Computed values

Compound, Theory, Remark, Static dielectric constant
"amorphous silicon calcium oxynitride (Ca/(Si+Ca) = 0.08, N/(N+O) = 0.64)", r2SCAN meta-GGA, a learned potential made the glass, 7.322
a-Se₀.₅₇Sb₀.₃₃Ge₀.₁, r2SCAN meta-GGA, a learned potential made the glass, 22.587
amorphous Hf76Y18Si6 oxide, r2SCAN meta-GGA, a learned potential made the glass, 18.061
amorphous Si39B28Al20Zr13 oxide, r2SCAN meta-GGA, a learned potential made the glass, 5.597
a-In₀.₆₂Ge₀.₁₈Sn₀.₁₃Zn₀.₀₇O₁.₆₂, r2SCAN meta-GGA, a learned potential made the glass, 14.870
a-Ta₀.₅₇Nb₀.₂₉Hf₀.₁₄O₂.₄₃, r2SCAN meta-GGA, a learned potential made the glass, 19.382
"amorphous silicon-hydrogen (56 at.% Si and 44 at.% H, mass density 1.927 g cm⁻³)", r2SCAN meta-GGA, a learned potential made the glass, 11.186
a-Hf₀.₅₅La₀.₃₆Si₀.₀₉O₁.₈₂, r2SCAN meta-GGA, a learned potential made the glass, 19.720